First-principles data

diamond cubic Si (Fd-3m), interstitial Nb, charge +1, spin 1, about C3v symmetry, nucleus: Si with 4 Si at 2.33 to 2.46 Å and 1 Nb at 2.44 Å, 2.44 Å from the atom with the most spin
functional: r2SCAN on HSE06 geometries
remark: sensitive to the k-mesh; rough, as it's sensitive to the k-mesh; the isotropic part lacks core polarization
²⁹Si isotropic hyperfine coupling constant: 12.0 MHz
b(²⁹Si) (A∥ = a + 2b): 0.10 MHz